EAM (force field) run on CoPdNi5 (R3m) (remark: without LO-TO splitting) finished: highest phonon wavenumber at q = 0 (without LO–TO splitting) = 308 cm^-1
sX-LDA run on Mg2Pd4Pt2B (I4/mmm) (remark: doubtful: it includes the strain energy of another functional's geometry) finished: mixing enthalpy with respect to Fm-3m Mg2Pt6B and Fm-3m Mg2Pd6B = -16.96 meV per atom
DFT (PBEsol) run on In5Ga2P6As (Cm) finished: polycrystalline shear modulus in the Voigt-Reuss-Hill approximation = 35.68 GPa, Young's modulus (Voigt–Reuss–Hill average) = 91.32 GPa, polycrystalline Poisson's ratio ν (Hill average) = 0.280, Vickers hardness predicted by an empirical model = 5.388 GPa
DFT (PBEsol) run on Sn3Ge3Si2 (Pmm2), lead atom occupying a tin lattice site (next to 4 Si), substituted fraction x = 1/12 finished: substitution energy = 0.67 eV
DFT-LDA run on Ru5Ir4 (I4/mmm), (100) surface, 4.0 Å film (remark: doubtful: it includes the strain energy of another functional's geometry) finished: E_surf = 3.80 J/m^2
DFT (r2SCAN) run on HfNi2Cu (100) (I4/mmm), film thickness 3.8 Å (remark: doubtful) finished: DOS near EF (about ±0.2 eV) = 0.916 states/eV per atom
PBEsol+DMFT run on RuFeCoGa (F-43m), Zn substituting for Co, 25% Zn finished: largest lasting magnetic moment of any d shell in the paramagnetic regime = 2.572 μ_B, max. instantaneous d moment = 2.786 μ_B
PET-OMat-S (machine-learned potential) run on FePd7 (Fm-3m), neutral nitrogen in an interstitial position, Fe-rich limit, 32-atom supercell finished: defect formation enthalpy ΔHf = 1.25 eV